Crystal	Case	Theory	Remark	Surface energy [J/m²]
NaCl-type BaPo	(110) face, 10.0 Å slab	SCAN+rVV10	doubtful: it includes the strain energy of another functional's geometry	0.6